{"compound": "clean ruthenium (0001) surface", "system": "ordered monolayer of the amine C4H11N (R-NH2 → RNH2*, R = butyl), 3.97 molecules per nm², 1 per cell", "method": "rev-vdW-DF2", "count of tail torsion angles in the gauche state [per cell]": 0, "number of adsorbate–surface bonds averaged over the molecules [per molecule]": 1, "N(molecule)–Ru(surface) bond length [Å]": 2.24}
{"compound": "clean copper (100) surface", "system": "ordered monolayer of the alkyne C14H26 (R-C≡CH → RCC* + ½ H2, R = dodecyl), 5.26 molecules per nm², 2 per cell", "method": "rev-vdW-DF2", "count of tail torsion angles in the gauche state [per cell]": 0, "number of adsorbate–surface bonds averaged over the molecules [per molecule]": 5.5, "average length of the bonds between the molecule's carbon and surface copper [Å]": 2.13}